Computed values

Crystal  Functional  Result
MoF/Mo(321)  rev-vdW-DF2  shortest Mo(adsorbate)–Mo(surface) bond length 2.55 Å; adsorbate Mo–F bond length 1.89 Å
Mo/N-terminated β-Mo2N(001) with adsorbed MoO2(NH2)Br2  rev-vdW-DF2  shortest Mo(adsorbate)–Mo(surface) bond length 2.73 Å; d_min(Br–Mo), adsorbate Br to surface Mo 2.57 Å; d_min(N–Mo), adsorbate N to surface Mo 2.12 Å; d_min(O–Mo), adsorbate O to surface Mo 1.93 Å; longest molybdenum-bromine bond length in the adsorbate 2.90 Å; adsorbate Mo–N bond length 2.16 Å